Simulation summary

r2SCAN+U run on trigonal SnNiZnF6 (space group P312) finished: modulus of elasticity in shear = 23.5 GPa, Young's modulus = 64.2 GPa, Poisson's ratio = 0.36, calculated density = 4.75 g cm⁻³, bulk modulus = 76.4 GPa, universal anisotropic index = 1.1
r2SCAN run on orthorhombic Cd2GeAs4 (space group Pnma) finished: effective mass of electrons = 0.16 m0